Calculated properties

1. α-cristobalite SiO2(101) with 4.9 NH2 per nm², etch step (*O)3Si(NH2) + HF(g) + NH3(g) → (*O)2SiF(NH2) + *OH + NH3(g) (HF breaking the Si-O back bond, with NH3 as the proton's relay), 1.63 nm² supercell: r2SCAN+rVV10 (remark: this method missed its lab check on barriers; a better way to the gas may need less; the surface is metastable, as it has a lower form) effective barrier (largest energy rise from an earlier to a later state along the pathway, including desorption) 1.36 eV
2. a-HfO$_{2}$ surface, F surface density 6.7 nm⁻², ligand transfer F* + Hacac → acac* + HF, which hands acac to a top Hf atom (originally bonded to 5 F and 1 O), surface unit cell of 1.19 nm²: RPBE//r2SCAN+rVV10 (remark: r2SCAN+rVV10 missed its lab check on barriers; a higher saddle may lie on the way; one patch of a glass that a learned potential made; the barrier may be largely the molecule's release from another site; the product has a lower form; the saddle may be that of another motion; the surface is metastable, as it has a lower form) overall activation energy with desorption included, taken as the largest climb from any state to a later one 0.89 eV